Computed values

compound  case  functional  remark  vacuum level at the polarization's positive face minus that at its negative face [eV]
a free-standing (111) film of 5 cation layers cut from polar orthorhombic (Pca21) Hf0.5Zr0.5O2  polar axis c, Hf and Zr in alternate planes, 1×2 cell, with 3 × (OH⁻ added on the positive face and H⁺ added on the negative face) per 91 Å² cell  r2SCAN on r2SCAN+rVV10 geometries  not checked against measurements; sensitive to the arrangement of H  0.79